Calculated properties

first transition state in the aqueous cleavage of the Ge-N bond of Ge(OH)3-NH2 (a cluster model of the oxidised surface of a nitride of Ge) by water, 3 further explicit waters, in pure water, associative path; at this point: Ge-O forms and 2 H transfers by B3LYP-D4/C-PCM -> Ge-N distance (bond to the leaving group) 2.027 Å, magnitude of the imaginary frequency 912 cm-1, Ge-O distance (forming bond) 2.166 Å, angle between the forming bond and the bond to the leaving group 174 degrees
second intermediate in the aqueous cleavage of the Ge-N bond of Ge(OH)3-NHGe(OH)3 (a cluster model of the oxidised surface of a nitride of Ge) by HF2⁻, 3 further explicit waters, etchant at 1 mol/L, associative path; at this point: adduct by B3LYP-D4/C-PCM -> Ge-N distance (bond to the leaving group) 2.064 Å, Ge-F distance (new bond) 1.856 Å, angle between the new bond and the bond to the leaving group 174 degrees
gaseous Ge(NMe2)3⁺, singlet, cation of: tris(dimethylamido)germanium by ωB97X-D3(BJ) -> Ge-N distance (center to ligand) 1.753 Å, N-Ge-N angle 120 degrees
second transition state in the aqueous cleavage of the Ge-N bond of Ge(OH)3-NHGeH3 (a cluster model of germanium oxynitride) by HF with H3O⁺, 3 further explicit waters, etchant at 1 mol/L, its parts already together, associative path; at this point: Ge-N breaks by B3LYP-D4/C-PCM -> Ge-N distance (bond to the leaving group) 2.934 Å, magnitude of the imaginary frequency 137 cm-1
gaseous Ge(hmds)⁻, triplet, anion of: (bis(trimethylsilyl)amido)germanium by ωB97X-D3(BJ) -> Ge-N distance 2.007 Å
the intermediate in the aqueous cleavage of the Ge-N bond of Ge(OH)3-NHGeH3 (a cluster model of germanium oxynitride) by HF with H3O⁺, 3 further explicit waters, etchant at 1 mol/L, its parts already together, associative path; at this point: adduct by B3LYP-D4/C-PCM -> Ge-N distance (bond to the leaving group) 2.004 Å, Ge-F distance (new bond) 1.880 Å, angle between the new bond and the bond to the leaving group 178 degrees
the second intermediate in the aqueous cleavage of the Ge-N bond of Ge(OH)3-NH2 (a cluster model of the oxidised surface of a nitride of Ge) by H2O2 (keeping its O-O bond), 3 further explicit waters, etchant at 1 mol/L, associative path; at this point: adduct by B3LYP-D4/C-PCM -> Ge-N distance (bond to the leaving group) 2.023 Å